DFT results

formula & space group & case & theory & computed smallest direct gap [eV] \\
\hline
Sc$_2$Sb$_2$Se$_3$Te$_3$ & Pm, no. 6 & at a pressure of 4 GPa & SCAN & 0.477 \\